| Compound | System | Method | Remark | log10 of the rate constant for non-dissociative desorption in s⁻¹ at 150 °C |
|---|---|---|---|---|
| α-cristobalite SiO2(101) slab with 4.9 Si-H terminations per nm² of surface | (cyclopentadienyl)tris(dimethylamido)hafnium adsorbed, supercell area of 1.63 nm² | transition-state theory on r²SCAN+rVV10 | not checked against measurements | 12.6 |